DFT results

r²SCAN predicts that a dilute Ti dopant in orthorhombic Ru₄₈W₁₅Ti (Fmm2) has an enthalpy of solution of the dopant of -0.47 eV, a dissolution energy per dopant atom at saturation of 1.16 eV, a volume change per dopant atom of 0.1 Å3 and a dopant–vacancy binding energy of 0.20 eV.
r²SCAN gives a dilute Cu solute in Pt15CuSi8 (I-4m2) (remark: with the Cu on Si) an enthalpy of solution of the dopant of -0.08 eV, a dissolution energy per dopant atom at saturation of 0.08 eV, a volume change per dopant atom of 0.2 Å3 and a dopant–vacancy binding energy of -0.28 eV.
r²SCAN predicts that a dilute Sb dopant in monoclinic Nb₁₅C₈Sb (Cm) has an enthalpy of solution of the dopant of 2.77 eV, a dissolution energy per dopant atom at saturation of 3.46 eV, a volume change per dopant atom of 2.7 Å3 and a dopant–vacancy binding energy of 1.83 eV.
r²SCAN gives a dilute Ti dopant in triclinic TiZr₄₈Si₁₅ (P1) (remark: with the Ti on Zr) an enthalpy of solution of the dopant of 0.18 eV, a dissolution energy per dopant atom at saturation of 0.22 eV, a volume change per dopant atom of -5.1 Å3 and a dopant–vacancy binding energy of 0.09 eV.
r²SCAN predicts that a dilute Os solute in Sc8OsIn23 (P4/mmm) has an enthalpy of solution of the dopant of 0.84 eV, a dissolution energy per dopant atom at saturation of 0.92 eV, a volume change per dopant atom of -21.6 Å3 and a dopant–vacancy binding energy of 0.00 eV.
r²SCAN predicts that a dilute Ru dopant in monoclinic RuTa₁₁Si₂₄ (C2) has an enthalpy of solution of the dopant of -0.65 eV, a dissolution energy per dopant atom at saturation of 1.05 eV, a volume change per dopant atom of -5.1 Å3 and a dopant–vacancy binding energy of 0.57 eV.
r²SCAN gives a dilute V dopant in trigonal Ru₁₅VB₂₄ (P3m1) an enthalpy of solution of the dopant of -1.00 eV, a dissolution energy per dopant atom at saturation of 1.01 eV, a volume change per dopant atom of -0.8 Å3 and a dopant–vacancy binding energy of -0.23 eV.
r²SCAN predicts that a dilute V dopant in orthorhombic VHf₂₄Ge₁₅ (Imm2) (remark: with the V on Hf) has an enthalpy of solution of the dopant of 0.02 eV, a dissolution energy per dopant atom at saturation of 0.56 eV, a volume change per dopant atom of -6.2 Å3 and a dopant–vacancy binding energy of 0.23 eV.
r²SCAN gives a dilute Ta dopant in trigonal Ni₁₅TaSi₂₄ (P3m1) (remark: with the Ta on Si) an enthalpy of solution of the dopant of 0.41 eV, a dissolution energy per dopant atom at saturation of 1.63 eV, a volume change per dopant atom of 5.8 Å3 and a dopant–vacancy binding energy of 0.03 eV.
r²SCAN predicts that a dilute W dopant in tetragonal In₂₃WSc₈ (P4/mmm) has an enthalpy of solution of the dopant of 1.71 eV, a dissolution energy per dopant atom at saturation of 1.71 eV, a volume change per dopant atom of -16.1 Å3 and a dopant–vacancy binding energy of -0.29 eV.
r²SCAN gives a dilute P dopant in monoclinic Ti₁₆Si₃₁P (C2) an enthalpy of solution of the dopant of -0.51 eV, a dissolution energy per dopant atom at saturation of 0.52 eV, a volume change per dopant atom of -1.6 Å3 and a dopant–vacancy binding energy of 0.31 eV.